Simulation summary

Within DFT-PBEsol, Sc3SeS [No. 10] (remark: without LO-TO splitting) is found to have a highest optical phonon frequency at Γ of 325 cm-1.

Within DFT-PBEsol, Nb3HfSi2C6 [No. 156] (using the HfTi3Si2C6 cell parameters) is found to have a calculated band-gap energy of 0.0 eV.

Hf3La [No. 65] was studied in DFT-PBEsol, where its ΔE_f equals 0.2 eV atom⁻¹.

Within DFT (LDA), Na2KCsSe2 [No. 99] (using the CsKNa2S2 cell parameters) is found to have a calculated min. direct gap of 2.119 eV.

Within AK13, TlMgCsF4 [No. 107] is found to have an electron effective mass m* of 0.81 m₀.

Within MACE-MPA-0 (machine-learned potential), CdO [R3m] is found to have a ΔE_f of -1.1 eV atom⁻¹. When CdO (Fm-3m) is measured, the formation enthalpy is -259.6 kJ/mol (298 K).

RbAg2CuS2 [I4/mmm] (on the lattice of RbNa2CuS2) was studied in optB88-vdW (remark: without LO-TO splitting), where its highest optical phonon frequency at Γ equals 357 cm-1.

Within DFT-HSE06, GaAlN2 [No. 26] is found to have a calculated band-gap energy of 4.4 eV.